DFT results

## initially bare amorphous Al2O3, after replacing 5.4 O per nm² by S, 1.11 nm² cell
r2SCAN+rVV10 results
remark: a rebuilt layer, which a real surface needn't reach; from a provisional projection; one patch of a glass that a learned potential made
average ICOHP of the S-Al bonds for added S coordinated to 2 Al: -6.69 eV
mean ICOBI per S–Al bond, added S with 2 Al neighbours: 0.93